{"compound": "WBi2O6", "space_group": "Pbcn", "method": "r2SCAN meta-GGA", "m*e along the lightest axis [m_e]": 1.55, "largest principal value of the conduction-band effective mass tensor [m_e]": 12.81, "energy separation to the next conduction band at the CBM [eV]": 0.02, "smallest vertical gap to the next band up among states near the conduction band edge [eV]": 0.00, "energy of the lowest opposite-spin conduction state above the conduction band minimum [eV]": 0.00, "hole effective mass in the lightest direction [m_e]": 3.02}
{"compound": "MoVTe2Cl2", "space_group": "P3m1", "system": "temperature: 300, grain: 50", "method": "r²SCAN+rVV10", "remark": "without scattering by spins", "lattice thermal conductivity along the most conductive direction at 300 K (BTE, r2SCAN) [W/(m K)]": 22.92, "mean κ_lat at 300 K with no phonon–isotope scattering (r2SCAN phonon BTE) [W/(m K)]": 16.30, "r2SCAN-BTE κl ∥ a at 300 K [W/(m K)]": 22.92, "lattice thermal cond. κ_latt ∥ b (T = 300 K, r2SCAN, Boltzmann eq.) [W/(m K)]": 22.92, "c-axis lattice thermal conductivity at 300 K from the Boltzmann transport equation with r2SCAN [W/(m K)]": 0.66}
{"compound": "2H-TaLiSe2", "system": "temperature: 300, mass of: Li, mass: 1.0", "method": "Boltzmann equation in r²SCAN+rVV10, with Li's mass set to 1", "off-diagonal share of the phonon thermal conductivity at 300 K from r2SCAN Boltzmann transport with one atomic species assigned a different mass [%]": 0.46, "four-phonon contribution to the total scattering rate of heat-carrying phonons at 300 K with one element's mass modified (BTE, r2SCAN) [%]": 4.3, "mean free path Λ50 at which the normalized cumulative κ_lat reaches 0.5 (r²SCAN BTE, one element's mass modified, T = 300 K) [nm]": 58.2, "a-axis lattice thermal conductivity κ_lat at 300 K with mass substitution on one element (r2SCAN, phonon BTE) [W/(m K)]": 16.69, "phonon thermal conductivity along the b axis at T = 300 K from r²SCAN Boltzmann transport calculations with the mass of one atomic species modified [W/(m K)]": 16.69, "c-axis lattice thermal conductivity at 300 K from the Boltzmann transport equation in r2SCAN with the atomic mass of one element altered [W/(m K)]": 5.13}
{"compound": "V2Ba2TlCsO8", "space_group": "P2_1", "method": "HSE06 hybrid DFT", "calculated bandgap energy [eV]": 4.90}
{"compound": "CuAsTeSe", "space_group": "P2_1/c", "method": "r2SCAN meta-GGA", "net magnetic moment μ [μB per atom]": 0.00}
{"compound": "YOI", "space_group": "Pnma", "method": "r²SCAN+rVV10", "atomic volume [A^3/atom]": 23.5}
{"compound": "Ge3NbN5", "space_group": "P-3m1", "method": "r2SCAN meta-GGA", "remark": "the magnetic order is undecided", "net magnetic moment μ [μB per atom]": 0.10}
{"compound": "Al2BeSiP4", "space_group": "I-4", "system": "temperature: 300", "method": "r2SCAN meta-GGA", "c-axis lattice thermal conductivity at 300 K from the Boltzmann transport equation with r2SCAN [W/(m K)]": 76.53}
{"compound": "Al2CaSiS6", "space_group": "Cmce", "method": "r2SCAN meta-GGA", "atomic volume [A^3/atom]": 22.9}
{"compound": "Ga4Si3P4N12", "space_group": "P-43n", "method": "r2SCAN meta-GGA", "calculated bandgap energy [eV]": 4.69}
{"compound": "Mg5Bi7SiB15O40", "space_group": "P1", "method": "HSE06 hybrid DFT", "net magnetic moment μ [μB per atom]": 0.00}
{"compound": "InNaSb2", "space_group": "Pca2_1", "method": "r²SCAN+rVV10", "atomic volume [A^3/atom]": 31.6}
{"compound": "Al2K12O5", "space_group": "F-43m", "method": "r2SCAN meta-GGA", "calculated density [g/cc]": 1.03, "energy above the convex hull of competing phases [meV per atom]": 82, "atomization energy per atom [eV atom⁻¹]": 2.97, "electronic density of states at the Fermi level N(EF) [per eV per atom]": 0.24}
{"compound": "Tl2Sb2O9P2", "space_group": "P2_12_12", "system": "(101) surface plane", "method": "r2SCAN meta-GGA", "remark": "perhaps lowered by a distortion", "surface formation energy [J/m²]": 0.19}
{"compound": "Mo2W2Ta5B2", "space_group": "Cmmm", "system": "(110) surface plane", "method": "r2SCAN meta-GGA", "work function [eV]": 3.92}
{"compound": "Th3CrLu2O12", "space_group": "Cmmm", "method": "r2SCAN meta-GGA", "atomic volume [A^3/atom]": 13.7}
{"compound": "ordered Hf0.5Ti0.5O2", "space_group": "P2_1", "method": "a switching path (energies and Berry phases in r²SCAN)", "intrinsic coercive field [MV/cm]": 13.2}
{"compound": "Ta6Mg2CaO11", "space_group": "P-3m1", "system": "temperature: 300", "method": "Boltzmann equation in PET-MAD, on a structure that the potential relaxed and DFT didn't", "ratio of coherences' conductivity κC to total lattice thermal conductivity at 300 K (Boltzmann equation, machine-learned force field) [%]": 2.12, "four-phonon scattering rate normalized to the total rate for heat-carrying phonons at 300 K (BTE with MLP force constants) [%]": 2.3, "phonon mean free path at 50% cumulative lattice thermal conductivity at 300 K (BTE, machine-learning potential) [nm]": 78.1, "300 K lattice thermal conductivity (LTC) along a from the Peierls–Boltzmann equation using a machine-learned potential [W/(m K)]": 11.13, "MLIP-based phonon thermal conductivity in the b direction at 300 K from Boltzmann transport theory [W/(m K)]": 11.13, "lattice contribution to the c-axis thermal conductivity at 300 K from Boltzmann transport theory with a machine learning potential (MLP) [W/(m K)]": 9.77}
{"compound": "Al2Ti2SiO9", "space_group": "Cc", "system": "temperature: 300", "method": "Boltzmann equation in PET-MAD, on a structure that the potential relaxed and DFT didn't", "average κL at 300 K (MLIP, BTE) [W/(m K)]": 6.12, "phonon thermal conductivity in the direction of highest conductivity at 300 K from Boltzmann transport calculations with an ML potential [W/(m K)]": 6.34, "Boltzmann-transport lattice thermal conductivity κl along the poorest-conducting direction at 300 K from a machine-learned force field [W/(m K)]": 5.67, "MLIP-based Boltzmann-transport lattice thermal conductivity anisotropy (highest/lowest direction) at 300 K": 1.12, "phonon ⟨Γ/ω⟩ at 300 K (MLIP, BTE) [%]": 1.94, "ratio of coherences' conductivity κC to total lattice thermal conductivity at 300 K (Boltzmann equation, machine-learned force field) [%]": 16.90}
{"compound": "GaNi3B", "space_group": "Pm-3m", "method": "r2SCAN meta-GGA", "net magnetic moment μ [μB per atom]": 0.00}
{"compound": "TaLiCs2O4", "space_group": "Pca2_1", "method": "PBE0", "calculated bandgap energy [eV]": 6.56}
{"compound": "TcF4", "space_group": "I4/mmm", "system": "(001) surface plane", "method": "r²SCAN+rVV10", "IP [eV]": 8.86}
{"compound": "MgEuSr2Si2O8", "space_group": "P2/c", "system": "temperature: 300", "method": "r2SCAN meta-GGA", "remark": "without scattering by spins", "lattice thermal conductivity along the most conductive direction at 300 K (BTE, r2SCAN) [W/(m K)]": 1.49, "mean κ_lat at 300 K with no phonon–isotope scattering (r2SCAN phonon BTE) [W/(m K)]": 1.44, "r2SCAN-BTE κl ∥ a at 300 K [W/(m K)]": 1.44, "lattice thermal cond. κ_latt ∥ b (T = 300 K, r2SCAN, Boltzmann eq.) [W/(m K)]": 1.44, "c-axis lattice thermal conductivity at 300 K from the Boltzmann transport equation with r2SCAN [W/(m K)]": 1.43}
{"compound": "AlBe4Pt", "space_group": "P-6m2", "system": "(0001) surface plane", "method": "r2SCAN meta-GGA", "surface formation energy [J/m²]": 1.73}
{"compound": "ZrHfCsN3", "space_group": "P3m1", "system": "temperature: 300", "method": "Boltzmann equation in PET-MAD, on a structure that the potential relaxed and DFT didn't", "four-phonon scattering rate normalized to the total rate for heat-carrying phonons at 300 K (BTE with MLP force constants) [%]": 7.4, "phonon mean free path at 50% cumulative lattice thermal conductivity at 300 K (BTE, machine-learning potential) [nm]": 17.8, "300 K lattice thermal conductivity (LTC) along a from the Peierls–Boltzmann equation using a machine-learned potential [W/(m K)]": 9.81, "MLIP-based phonon thermal conductivity in the b direction at 300 K from Boltzmann transport theory [W/(m K)]": 9.81, "lattice contribution to the c-axis thermal conductivity at 300 K from Boltzmann transport theory with a machine learning potential (MLP) [W/(m K)]": 3.87}
{"compound": "YCdSnSbO7", "space_group": "Imma", "method": "HSE06 hybrid DFT", "calculated minimum vertical gap between the valence and conduction bands [eV]": 3.84}
{"compound": "AlNb2TiB8", "space_group": "P6/mmm", "method": "phonons alone in r²SCAN, at 300 K", "electron λ_mfp (300 K, r2SCAN, any SOC correction applied) [nm]": 11.9, "ρph(300 K) [uOhm cm]": 11.95}
{"compound": "NbKS2", "space_group": "P2_1/m", "system": "(10-1) surface plane", "method": "r2SCAN meta-GGA", "surface formation energy [J/m²]": 0.23}
{"compound": "PbSiF6", "space_group": "C2/c", "method": "r²SCAN+rVV10", "atomic volume [A^3/atom]": 12.0}
{"compound": "TiZr2O3", "space_group": "P-6", "method": "r2SCAN meta-GGA", "shear modulus G [GPa]": 126, "elastic modulus (E) [GPa]": 314}
{"compound": "Ca2ScNbO6", "space_group": "P21/c", "method": "r2SCAN meta-GGA", "atomic volume [A^3/atom]": 12.2}
{"compound": "Pt2Sn3Sb", "space_group": "Pn-3m", "method": "r2SCAN meta-GGA", "shear modulus G [GPa]": 12, "elastic modulus (E) [GPa]": 35}